compound; symmetry; case; method; result
Y₃PdAg₂; #123; -; PBEsol; room-temperature resistivity 21 micro-ohm cm
Ag₂H₆N₂IBr; #6; -; r²SCAN; "lowest optical phonon frequency at Γ (imaginary shown as negative) 28.24 1/cm; relative permittivity εr (electronic contribution, averaged over directions) 3.606; static refractive index n(0) averaged over directions 1.899"
WNbSi₂; #99; -; r²SCAN; "in-plane ρλ product 12.70 10⁻¹⁶ Ω m²; ρλ product along [001] 44.78 10⁻¹⁶ Ω m²"
Y₂In₂AlN₅; #166; -; PBEsol; static relative permittivity 37
RuRh₃; #47; -; rSCAN; near-Fermi-level density of states (DOS, window half-width ≈ 0.2 eV) 1.153 states/eV per atom
Rb2NaLiSe2; P-4m2; on the lattice of Rb2NaLiS2; PBEsol; theoretical bandgap 2.5 eV
SnGe7; I-42m; -; PBEsol; near-Fermi-level density of states (DOS, window half-width ≈ 0.2 eV) 0.033 states/eV per atom
VTa; #65; -; r²SCAN; atomic volume 16 A^3/atom